DFT results

Within r2SCAN, an O atom (bonded to 1 In and 2 Zn; 3.53 Å from the defect) at an O vacancy (charge +2; the missing O was bonded to 1 In, 1 Ga and 1 Zn; nearest metals In at 2.3 Å, Zn at 2.4 Å, Ga at 2.7 Å, Zn at 2.9 Å and Zn at 3.5 Å) in low-density a-InGaZnO4 (ρ = 4.75 g/cm³) (remark: not checked against measurements; a learned potential made the glass; includes a lasting rearrangement of the glass; without the cell's charged background, about 0.2 eV higher per unit of positive charge; with the core hole its sign may differ) is found to have an initial-state O 1s core-level shift (CLS) from the mean O binding energy in the defect-free film of 0.39 eV and a change in the atom's initial-state O 1s binding energy on introducing the defect of 0.46 eV.

Within LAK on r2SCAN geometries, an O atom (bonded to 1 In, 1 Ga and 1 Zn at 1.84 to 2.05 Å) in In-Ga-Zn oxide (amorphous, 1:3:6 metal atomic ratio) (melt-quench model no. 2, without defects) (remark: such values missed their lab check; a learned potential made the glass) is found to have an oxygen-17 quadrupolar coupling C_Q of 5.15 MHz.

Within LAK with a full core hole on r2SCAN geometries, an O atom (of a hydroxyl; neighbours Zn at 1.97 Å (which has 4 O), In at 2.20 Å (6 O); H at 0.988 Å; 0.99 Å from the defect) at interstitial H (charge +1; as a hydroxyl; nearest metals Zn at 2.4 Å, In at 2.6 Å, Ga at 2.7 Å, In at 3.1 Å and In at 3.1 Å) in amorphous In-Ga-Zn oxide (In:Ga:Zn = 3:1:1) (1 eV broadening, energy scale calibrated to ZnO's measured peak) (remark: such values missed their lab check; a learned potential made the glass) is found to have an oxygen K-edge XAS onset (0.25 Mb cross-section threshold) of 533.14 eV, an E_centroid (O K-edge XAS, 528–548 eV) of 539.43 eV, an O K-edge XAS peak position (1st of 2 peaks) of 534.7 eV and an absorption peak position E_peak at the O K edge (peak 2 of 2) of 538.6 eV.

Within BEEF-vdW on rev-vdW-DF2 geometries, an ordered monolayer of the phosphonic acid C4H11O3P (R-PO(OH)2 → RPO3H* + ½ H2, R = butyl) on pristine Ag(111) (packing density 4.63 molecules/nm², 1 per supercell) (remark: this kind of calculation missed its lab check; such changes were mostly too negative) is found to have a ΔΦ of -0.56 eV.

Within RPA+rSE@PBEsol//r2SCAN+rVV10, AlCl3/β-Ga2O3(010) (clean surface) (intact molecule, surface coverage 0.73 nm^-2) (remark: not checked against measurements; counts from the monomer, though the vapour can be largely dimers; the surface is metastable, as it has a lower form; at best metastable, as a reacted form is lower in r2SCAN+rVV10) is found to have an E_slab+ads − E_slab − E_ads,free of -3.52 eV.

the reaction (CH3)3CNH* → (CH3)3CN* + H* on Mo/N-terminated β-Mo2N(001) was studied in harmonic transition-state theory on RPBE//rev-vdW-DF2, where its log10 of the rate constant of the forward reaction in s⁻¹ at 200 °C equals 4.8, its log10 of the rate constant of the forward reaction in s⁻¹ at 300 °C equals 6.4, its log10 of the rate constant of the forward reaction in s⁻¹ at 400 °C equals 7.5 and its log10 of the reverse reaction rate per site in s⁻¹ at unit coverages and 300 °C equals 1.9.

Within rev-vdW-DF2, the reaction MoO2Br2* → MoOBr2* + O* on Mo(110) precovered with 8.0 O per nm² (1.12 nm² cell) (remark: this method missed its lab check on clean surfaces' barriers; the barrier may be far too high, as the path may not begin at the reactant's lowest pose; the saddle has no imaginary mode on a rigid slab; the layer rearranges into a higher form than its reference, and a lower one may exist) is found to have a reverse barrier referenced to the products adsorbed separately of 0.43 eV, a transition-state energy referenced to the vapour-phase reactant of -3.34 eV and a coverage-induced shift of the transition-state energy from its clean-surface value, both relative to the gas phase of 1.74 eV.

Within scalar-relativistic LDA, a free pair of neutral cesium and lanthanum atoms (lowest electronic state found, relative to the separated-atom limit) (remark: not checked against measurements) is found to have a potential energy of interaction with the atoms 2.4 Å apart of 1.532 eV, a potential energy of interaction with the atoms 2.6 Å apart of 0.148 eV, a potential energy of interaction with the atoms 2.8 Å apart of -0.457 eV, a potential energy of interaction with the atoms 3 Å apart of -0.707 eV and a potential energy of interaction with the atoms 3.25 Å apart of -0.836 eV.

acetylacetone (enol) adsorbed on bare wurtzite ZnO(10-10) (coverage 0.75 per nm², reacted: split into C5H7O2 (on Zn) and H (on O), 1 O-H bond opened) was studied in HSE06-D3//r2SCAN+rVV10 (remark: other products may be lower), where its reactive adsorption energy E_ads vs. gas-phase adsorbate (more negative = stronger binding) equals -2.33 eV.

Within r2SCAN+rVV10, Ga-Y co-doped wurtzite AlN with 16.7% Ga and 16.7% Y on the cation sites (relaxed lattice parameters and positions (zero stress), one Al32Ga8Y8N48 SQS, no configurational averaging) (remark: this method missed its lab check) is found to have an ion-clamped dielectric constant perpendicular to c of 4.93 and an optical dielectric constant along the c-axis of 5.03.

Within transition-state theory with Eckart tunneling on ωB97M-V//ωB97X-D3(BJ), the gas-phase reaction Al(CH3CH(CH3)O)(CH3)2 + SiH(NH2)3 → AlH(CH3)2 + Si(NH2)3(OCH(CH3)2) (second reactant: a molecular model of a hydride on nitride; surface modeled: silicon nitride) (remark: not checked against measurements; overstated, as the saddle lies below the reactants) is found to have a log10 of the bimolecular rate constant in cm³/(molecule·s) at 100 °C (high-pressure limit) of -16.6, a log10 of the bimolecular rate constant in cm³/(molecule·s) at 200 °C (high-pressure limit) of -16.7, a log10 of the bimolecular rate constant in cm³/(molecule·s) at 300 °C (high-pressure limit) of -16.7 and a log10 of the bimolecular rate constant in cm³/(molecule·s) at 400 °C (high-pressure limit) of -16.7.

Within r2SCAN+rVV10, wurtzite-type Al0.83Sc0.17N with lanthanum substituted on 8.33% of the cation sites (relaxed lattice parameters and positions (zero stress), one Al36Sc8La4N48 SQS, no configurational averaging) is found to have a density of 3.788 g/cm3, an effective polar phonon wavenumber perpendicular to c of 566 cm⁻¹ and an effective polar optical phonon frequency parallel to the c axis of 475 cm⁻¹.

The etch step (*O)3Si(OH) + HF(g) + HF(g) → (*O)2SiF(OH) + *OH + HF(g) (HF breaking the Si-O back bond, with a second HF as the proton's relay) on amorphous SiO2 with a free OH density of 1.4 nm⁻² (reacting Si initially has O nearest neighbors at 1.62, 1.63, 1.65 and 1.66 Å and loses its bond to the one at 1.66 Å, 1.45 nm² cell) was studied in HSE06-D3(BJ)//r2SCAN+rVV10 with a ωB97M-V cluster correction (remark: r2SCAN+rVV10 missed its lab check on barriers; a higher saddle may lie on the way; one patch of a glass that a learned potential made; one site of one small amorphous model; the surface is metastable, as it has a lower form), where its relative TS energy (separated reactants = 0) equals -0.18 eV and its E_a,rev (from adsorbed products) equals 2.28 eV.

Within r2SCAN, polar orthorhombic (Pca21) Hf0.5Zr0.5O2 with Al on 6.25% of the cation sites, Ge on 3.12% of the cation sites and compensating vacancies on 1.56% of the O sites (stress-free, one quasi-random Zr15Hf14Al2GeO63 cell) (remark: not checked against measurements) is found to have a computed bandgap energy (counting any defect levels) of 4.10 eV.

Within rev-vdW-DF2, N on Se's site in free-standing monolayer InSe (remark: not checked against measurements) is found to have a neutral defect formation energy referenced to N2 gas and solid Se of 2.75 eV.

Within rev-vdW-DF2, stepped Ru(10-15) with one top-plane Ru atom replaced by O (structural relaxation displaces oxygen from the site) is found to have a perpendicular height of oxygen measured from the outermost atoms of the clean surface of 0.99 Å, a Δr(O) relative to the lattice site of 2.11 Å, a nearest-neighbor O–Ru distance of 1.89 Å, a Bader net atomic charge Q(O) of -0.79 e and a largest atomic displacement in the host lattice of 0.15 Å.